DFT results

| Crystal | Case | Theory | Remark | Result |
|---|---|---|---|---|
| hydroxylated α-cristobalite SiO₂(101) (single silanols, 4.9 OH/nm²) | C atom (in a molecule with no bond to the surface; bonded to 2 H, N and C; one of 4 alike) of intact adsorbed Hf(NEtMe)4, θ = 0.61 nm⁻² | r2SCAN ΔSCF on r2SCAN+rVV10 geometries | its lab check passed, but had no case like this; at best metastable, as a reacted form is lower | core-level C 1s binding energy (from the vacuum level of the adsorbate-free surface, calibrated to one measured line) 290.91 eV |
| p(2×1)-O/Mo(110) (0.5 ML, threefold hollow) | C atom (bonded to 3 H and Si; one of 3 alike) of intact adsorbed SiMe3Cl, θ = 0.89 nm⁻² | PBEsol ΔSCF on r2SCAN+rVV10 geometries | its lab check passed, but had no case like this; at best metastable, as a reacted form is lower; the hole is probably overscreened in this small cell | core-level C 1s binding energy (from the Fermi level, calibrated to one measured line) 284.37 eV |
| (0001)-oriented α-Al₂O₃ with its surface hydroxylated to 15.3 bridging OH per nm² | C atom (in C13H17HfO; bonded to 3 H and C; C-C 1.49 Å) of the adsorbed product of the step O-H* + Hf(MeCp)2Me(OMe) → O-Hf(MeCp)2(OMe)* + CH4, θ = 0.73 nm⁻² | HSE06 ΔSCF on r2SCAN+rVV10 geometries | its lab check passed, but had no case like this; the product may have lower forms | core-level C 1s binding energy (from the vacuum level of the adsorbate-free surface, calibrated to one measured line) 288.53 eV |
| Ru(0001) with a quarter monolayer of atomic oxygen adsorbed at hcp hollows in a (2×2) arrangement | C atom (bonded to 3 H and In; one of 3 alike) of intact adsorbed InMe3, θ = 0.99 nm⁻² | r2SCAN ΔSCF on r2SCAN+rVV10 geometries | its lab check passed, but had no case like this; at best metastable, as a reacted form is lower | core-level C 1s binding energy (from the Fermi level, calibrated to one measured line) 282.54 eV |
| clean Co(0001) surface | C atom (in C8H10O2Ru; bonded to O and Ru, and to 3 Co of the surface; one of 2 alike) of the adsorbed product of the step Ru(dmbd)(CO)3 → Ru(dmbd)(CO)2* + CO* (dmbd = 2,3-dimethylbutadiene), θ = 1.19 nm⁻² | r2SCAN ΔSCF on r2SCAN+rVV10 geometries | its lab check passed, but had no case like this; the product may have lower forms | core-level C 1s binding energy (from the Fermi level, calibrated to one measured line) 285.30 eV |
| gaseous tris(acetylacetonato)indium (In(acac)3) | C atom (bonded to 3 H and C; one of 6 alike), molecule in vacuo | RPBE ΔSCF on r2SCAN+rVV10 geometries | its lab check passed, but lacked some of these elements | core-level C 1s binding energy (from the vacuum level, calibrated to one measured line) 290.37 eV; core-level C 1s binding-energy shift (relative to C bonded to 4 H in gaseous CH4) -0.47 eV |
| clean Ir(111) surface | C atom (bonded to 3 H and N; one of 6 alike) of intact adsorbed ZrCp(NMe2)3, θ = 0.98 nm⁻² | PBEsol ΔSCF on r2SCAN+rVV10 geometries | its lab check passed, but had no case like this; at best metastable, as a reacted form is lower | core-level C 1s binding energy (from the Fermi level, calibrated to one measured line) 285.19 eV |
| clean NiSi(010) surface (indexed in Pnma with b as the shortest axis) | C atom (bonded to 3 H and Si; one of 3 alike) of intact adsorbed SiMe3Cl, θ = 0.89 nm⁻² | RPBE ΔSCF on r2SCAN+rVV10 geometries | its lab check passed, but had no case like this; the thin slab distorts; the surface is metastable, as it has a lower form; at best metastable, as a reacted form is lower; the hole is probably overscreened in this small cell | core-level C 1s binding energy (from the Fermi level, calibrated to one measured line) 284.61 eV |
| clean RuAl(110) | C atom (bonded to 3 H and N; one of 6 alike) of intact adsorbed Al(NMe2)3, θ = 1.00 nm⁻² | PBEsol ΔSCF on r2SCAN+rVV10 geometries | its lab check passed, but had no case like this | core-level C 1s binding energy (from the Fermi level, calibrated to one measured line) 285.43 eV |
| a-InGaZnO₄ functionalized with OH at 6.9 groups/nm² | C atom (bonded to 3 H and N; one of 2 alike) of intact adsorbed SiH3(NMe2), θ = 0.86 nm⁻² | r2SCAN ΔSCF on r2SCAN+rVV10 geometries | its lab check passed, but had no case like this; one small patch, and a learned potential made the glass; the surface is metastable, as it has a lower form; partly dissociated, with a bond stretched by over 18% | core-level C 1s binding energy (from the vacuum level of the adsorbate-free surface, calibrated to one measured line) 290.51 eV |
| clean TiN(100) | C atom (bonded to 3 H and Al) of intact adsorbed AlMe3, θ = 0.86 nm⁻² | PBEsol ΔSCF on r2SCAN+rVV10 geometries | its lab check passed, but had no case like this; the hole is probably overscreened in this small cell | core-level C 1s binding energy (from the Fermi level, calibrated to one measured line) 284.29 eV |
| amino-functionalized (001) facet of monoclinic-phase HfO₂, carrying 3.8 NH₂ bridges and 3.8 OH bridges per nm² | C atom (bonded to 3 H and C) of intact adsorbed acetic acid, θ = 0.95 nm⁻² | PBEsol ΔSCF on r2SCAN+rVV10 geometries | its lab check passed, but had no case like this; the surface is metastable, as it has a lower form; at best metastable, as a reacted form is lower; a bond of the surface opens | core-level C 1s binding energy (from the vacuum level of the adsorbate-free surface, calibrated to one measured line) 289.67 eV |
| hydroxylated monoclinic ZrO2(-111), with 4.5 bridging OH per nm² | C atom (in C9H24N3Zr; bonded to 3 H and N; one of 3 alike) of the adsorbed product of the step O-H* + Zr(NEtMe)4 → O-Zr(NEtMe)3* + HNEtMe, coverage 0.75 per nm² | HSE06 ΔSCF on r2SCAN+rVV10 geometries | its lab check passed, but had no case like this; the product may have lower forms | core-level C 1s binding energy (from the vacuum level of the adsorbate-free surface, calibrated to one measured line) 289.97 eV |
| adsorbate-free (111) surface of CoSi₂ with Si/Co/Si as its top three atomic layers | C atom (bonded to 3 H and O) of intact adsorbed SiMe3(OMe), θ = 0.91 nm⁻² | RPBE ΔSCF on r2SCAN+rVV10 geometries | its lab check passed, but had no case like this | core-level C 1s binding energy (from the Fermi level, calibrated to one measured line) 286.31 eV |
| clean NiAl(110) | C atom (bonded to N and 3 C) of intact adsorbed tBuNH2, θ = 1.08 nm⁻² | RPBE ΔSCF on r2SCAN+rVV10 geometries | its lab check passed, but had no case like this; the hole is probably overscreened in this small cell | core-level C 1s binding energy (from the Fermi level, calibrated to one measured line) 286.72 eV |
| gaseous (tert-butyl)tris(dimethylamido)tin (Sn(tBu)(NMe2)3) | C atom (bonded to 3 H and N; one of 6 alike), molecule in vacuo | r2SCAN ΔSCF on r2SCAN+rVV10 geometries | - | core-level C 1s binding energy (from the vacuum level, calibrated to one measured line) 290.87 eV; core-level C 1s binding-energy shift (relative to C bonded to 4 H in gaseous CH4) 0.03 eV; initial-state part of the C 1s shift (relative to C bonded to 4 H in gaseous CH4) 0.93 eV; final-state (screening) part of the C 1s shift (relative to C bonded to 4 H in gaseous CH4) -0.90 eV |
| gaseous (benzene)(1,3-cyclohexadiene)ruthenium (Ru(C6H6)(chd)) | C atom (bonded to H, 2 C and Ru; C-C 1.42 to 1.43 Å, C-Ru 2.13 Å; one of 2 alike), molecule in vacuo | RPBE ΔSCF on r2SCAN+rVV10 geometries | its lab check passed, but lacked some of these elements | core-level C 1s binding energy (from the vacuum level, calibrated to one measured line) 289.66 eV; core-level C 1s binding-energy shift (relative to C bonded to 4 H in gaseous CH4) -1.18 eV |
| monoclinic HfO₂(001) film with Ti₃AlC(001) top and bottom electrodes | C atom (bonded to 6 Ti at 2.02 to 2.10 Å; 2.9 Å from the defect's centre; 2.0 Å into the electrode from the electrode's outer plane) at interstitial H (4.1 Å into the electrode from the electrode's outer plane) in a stack | LAK ΔSCF on r2SCAN geometries | atoms' shifts narrowly missed their lab check; one small model of the interface; the stack's own moments are left out | core-level C 1s binding energy (from the Fermi level, calibrated to one measured line) 282.05 eV; core-level C 1s binding-energy shift (relative to the mean line inside the electrode without the defect) 0.04 eV |
| dimerized Si(100) (2×1) fully covered by OH/H pairs, one per dimer, with the OH groups in line along one side of the row | C atom (in C2H6N; bonded to 3 H and N; one of 2 alike) of reacted Sn(NMe2)4 (split into C6H19N3Sn (with H from the slab, on Si) and C2H6N (on Si)), θ = 0.85 nm⁻² | HSE06 ΔSCF on r2SCAN+rVV10 geometries | its lab check passed, but had no case like this; other products may be lower | core-level C 1s binding energy (from the vacuum level of the adsorbate-free surface, calibrated to one measured line) 290.02 eV |
| gaseous benzotriazole | C atom (bonded to N and 2 C; C-N 1.38 Å, C-C 1.40 to 1.41 Å), isolated molecule | HSE06 ΔSCF on r2SCAN+rVV10 geometries | - | core-level C 1s binding energy (from the vacuum level, calibrated to one measured line) 291.24 eV; core-level C 1s binding-energy shift (relative to C bonded to 4 H in gaseous CH4) 0.40 eV |
| (100)-oriented Si₀.₅Ge₀.₅ with a bare surface (tilted dimers, p(2×2) superstructure) | C atom (bonded to O and 2 C, and to Ge of the surface) of intact adsorbed hexafluoroacetylacetone (enol), θ = 0.82 nm⁻² | PBEsol ΔSCF on r2SCAN+rVV10 geometries | its lab check passed, but had no case like this; one random arrangement of the alloy | core-level C 1s binding energy (from the vacuum level of the adsorbate-free surface, calibrated to one measured line) 291.24 eV |